Calculated properties

compound & symmetry & case & functional & remark & result \\
\hline
tetragonal Ga2Cr5Zr & P-4m2 & - & SOGGA11 & - & DOS within ~0.2 eV of EF 0.958 states/eV per atom \\
cubic Ga4P3As & P-43m & - & PET-MAD-S 1.6 (machine-learned potential) & - & directionally averaged lattice thermal conductivity κL at room temperature 41.85 W/(m·K); average κL at room temperature (isotopically pure) 43.35 W/(m·K) \\
PbSi2CGe2 & P3m1 & +3% biaxial strain in the (11-20) plane, other dimensions held & WC & - & DOS within ~0.2 eV of EF 0.089 states/eV per atom; elastic strain energy 20.51 meV atom⁻¹; average in-plane normal stress (+ tensile, − compressive) 4.850 GPa \\
orthorhombic SbInO3 & Pna2_1 & - & AM05 & - & electron band mass 1.47 m0 \\
rhombohedral TaNaO3 & R3c & - & PET-OMat-S (machine-learned potential) & - & directionally averaged lattice thermal conductivity κL at room temperature 3.453 W/(m·K); lattice thermal conductivity perpendicular to the c axis at room temperature 3.259 W/(m·K); c-axis κ_lat at room temperature 3.840 W/(m·K); average κL at room temperature (isotopically pure) 3.455 W/(m·K) \\
Sr2SiF8 & C2/m & +3% uniaxial strain along [001], other dimensions held & GGA-PBEsol & without LO-TO splitting & top zone-centre optical mode 780 1/cm \\
rhombohedral HfHgI6 & R-3 & - & GGA-PBEsol & - & D_calc 6.509 g/cm^3; nearest-neighbor distance averaged over all atoms 2.843 Å; a-axis lattice constant 7.167 Å; c lattice constant 19.62 Å; ⟨d⟩ from the I site to its 2 NNs 2.916 Å \\
tetragonal MnCuYGe2 & I-4m2 & uniaxial strain ∥ [110]: +0.75% & HISS & - & atomic volume 18.0 Å3/atom \\
tetragonal AlCa3O4F & I4/mcm & same cell size and shape as Sr3AlO4F & HSE06 hybrid DFT & - & calculated direct band gap 5.380 eV \\
orthorhombic GeSi5C2 & Pmm2 & - & r2SCAN meta-GGA & - & atomic volume 14.9 Å3/atom \\
tetragonal AlZnBO4 & I-4 & - & r2SCAN meta-GGA & - & atomic volume 10.1 Å3/atom \\
monoclinic GaInSTe & Pm & (001)-plane biaxial strain: +1% & AM05 & - & calculated direct band gap 1.212 eV \\
cubic CuRuHf2 & Fm-3m & uniaxial strain ∥ [110]: +1.6% & r2SCAN meta-GGA & without LO-TO splitting & top zone-centre optical mode 163 1/cm \\
cubic BiIn4Sb3 & P-43m & - & CAM-B3LYP & - & atomic volume 35.3 Å3/atom \\
monoclinic Pd3Pt6ScY2 & C2/m & - & optB88-vdW & - & atomic volume 17.1 Å3/atom \\
tetragonal Co4SiGe & P4/mmm & - & optB86b-vdW & doubtful & net magnetization 0.12 μB/atom \\
monoclinic InAl3P4 & Cm & - & GGA-PBEsol & - & longitudinal sound speed in the polycrystalline material 6.628 km s⁻¹; polycrystalline transverse sound velocity 3.627 km s⁻¹; ΘD (elastic) 432.7 K \\
monoclinic Zn2BeSTeSe & C2 & - & HSE06 hybrid DFT & doubtful: it includes the strain energy of another functional's geometry & energy relative to the composition-weighted average of BeZn2SSe2 and BeZn2STe2 in their Imm2 forms 8.991 meV atom⁻¹ \\
BaCdOS & P63mc & - & r²SCAN+D3(BJ)-ATM & without LO-TO splitting & top zone-centre optical mode 526 1/cm \\
L12 AgPd3 & - & biaxially strained by -2.25% in the (001) plane, cell otherwise fixed & MVS & doubtful & ⟨vF⟩ 3.104 10⁵ m/s \\
Li2ScBS4 & I-4 & - & HSE06 hybrid DFT & - & ΔHf -1.28 eV atom⁻¹ \\
Rb3Br2Cl & Cmcm & - & r2SCAN meta-GGA & - & ΔHf -2.10 eV atom⁻¹ \\
rhombohedral Al2Cd3Te6 & R3 & - & DFT-LDA & - & atomic volume 31.8 Å3/atom \\
tetragonal In5IrZr & P4/mmm & - & GGA-PBEsol & - & ΔHf -0.24 eV atom⁻¹ \\
rhombohedral Zr2B & R3m & - & HISS & - & DOS within ~0.2 eV of EF 0.414 states/eV per atom \\
triclinic Te2O3F2 & P-1 & (001)-plane biaxial strain: -1% & r²SCAN+D4 & - & atomic volume 14.2 Å3/atom \\
rhombohedral BiOsBa2O6 & R-3 & uniaxial strain ∥ [1-100]: -1.5% & SOGGA & not the ground state; doubtful: the cells may differ in a second way, such as a distortion that only some of them made, so their differences needn't come from the stated change & calculated Eg 0.17 eV \\
orthorhombic Sn2Ru6Zr3Ge & Immm & - & r2SCAN meta-GGA & - & Ge–neighbour distance averaged over the 8 closest atoms 2.724 Å \\
tetragonal Sn2Ni5Pt & I4/mmm & - & GGA-PBEsol & - & minimum optical phonon frequency ω_min at the Γ point (imaginary modes negative) 76.89 1/cm \\
monoclinic W2RuN3 & Cm & - & r2SCAN meta-GGA & - & ΔHf -0.17 eV atom⁻¹ \\
tetragonal Al4RuZr5 & P4/mmm & - & HSE06 hybrid DFT & - & calculated Eg 0.00 eV \\
orthorhombic Zn2BeSe3 & Imm2 & same cell size and shape as BeZn2S3 & HISS+SOC & - & calculated Eg 3.43 eV \\